Simulation summary

When Ag₅Na₃Se₄ (space group P-43m) is calculated with GGA-PBEsol (remark: doubtful: it includes the strain energy of another functional's geometry), the enthalpy of mixing ΔH_mix from the Fm-3m end members Na₂Se and Ag₂Se is -4.755 meV/atom.
We ran HSE03 on Ag₃Na₅Se₄ (space group P-43m) (remark: doubtful: it includes the strain energy of another functional's geometry) and found that its enthalpy of mixing ΔH_mix from the Fm-3m end members Na₂Se and Ag₂Se is -16.81 meV/atom.